{"compound": "As2Se5", "space_group": "Fdd2", "system": "(131) surface", "method": "r²SCAN+rVV10", "surface energy [J/m²]": 0.23}
{"compound": "Ni1 Si2 Y1", "space_group": "No. 63", "method": "r²SCAN", "formation energy [eV per atom]": -0.87}
{"compound": "(10-2) wurtz-kesterite Li2ZnSnS4 surface", "method": "r²SCAN", "surface energy [J/m²]": 0.52}
{"compound": "K2AsTe3", "space_group": "P21/c", "method": "r²SCAN+rVV10 with the gap of HSE06, with independent particles", "film's extinction coefficient k at 193 nm": 1.64, "film's refractive index n at 193 nm": 1.85}
{"compound": "GaVF6", "space_group": "R-3", "method": "HSE", "remark": "without scattering by spins", "lattice thermal conductivity along a at 300 K by the Boltzmann equation in HSE06 [W/(m K)]": 6.76, "lattice thermal conductivity along b at 300 K by the Boltzmann equation in HSE06 [W/(m K)]": 6.76, "lattice thermal conductivity along c at 300 K by the Boltzmann equation in HSE06 [W/(m K)]": 9.10, "mean lattice thermal conductivity with one isotope of each element at 300 K by the Boltzmann equation in HSE06 [W/(m K)]": 7.55, "lattice thermal conductivity in its best direction at 300 K by the Boltzmann equation in HSE06 [W/(m K)]": 9.10}
{"compound": "calcium tantalum oxynitride", "space_group": "No. 26", "method": "HSE", "lattice thermal conductivity along a at 300 K by the Boltzmann equation in HSE06 [W/(m K)]": 4.06, "lattice thermal conductivity along b at 300 K by the Boltzmann equation in HSE06 [W/(m K)]": 3.19, "lattice thermal conductivity along c at 300 K by the Boltzmann equation in HSE06 [W/(m K)]": 3.95, "free path beyond which half of the heat is carried at 300 K by the Boltzmann equation in HSE06 [nm]": 17.9, "mean lattice thermal conductivity with one isotope of each element at 300 K by the Boltzmann equation in HSE06 [W/(m K)]": 3.75, "share of the heat-carrying phonons' scattering that is by four-phonon collisions at 300 K by the Boltzmann equation in HSE06 [%]": 9.0}
{"compound": "α-KNO3", "space_group": "Pnma", "method": "r²SCAN's bands fitted to HSE06's (with spin-orbit coupling)", "band gap of the bands used, in HSE06 with spin-orbit coupling [eV]": 4.96}
{"compound": "Al1 Cu1 Se4 Sn1", "space_group": "No. 82", "method": "HSE", "net magnetic moment [μB per atom]": 0.00}
{"compound": "Al1 P1 S1 Zn1", "space_group": "No. 160", "method": "r²SCAN+rVV10, quasi-harmonic to first order", "mean linear thermal expansion from 300 to 1000 K by r2SCAN [10⁻⁶/K]": 6.3, "thermal pressure coefficient at 300 K by r2SCAN [MPa/K]": 1.35, "mean Grüneisen parameter at 300 K by r2SCAN": 0.76, "mean linear thermal expansion at 300 K by r2SCAN [10⁻⁶/K]": 5.4}
{"compound": "Se1 Te2 Zn3", "space_group": "No. 44", "system": "temperature: 300", "method": "derived from AMSET without the carriers' screening of phonons (r²SCAN's bands fitted to HSE06's, with spin-orbit coupling), and from the phonons' Boltzmann equation (r²SCAN+rVV10)", "peak figure of merit with holes at 900 K for the lattice scaled from 300 K": 0.358}
{"compound": "La4 O4 S1 Se2", "space_group": "No. 38", "system": "temperature: 300", "method": "HSE", "lattice thermal conductivity along c at 300 K by the Boltzmann equation in HSE06 [W/(m K)]": 2.03}
{"compound": "Ba2 O13 Y2 Zn8", "space_group": "No. 8", "method": "HSE", "calculated least direct gap [eV]": 3.21, "calculated band gap with spin-orbit coupling [eV]": 3.21}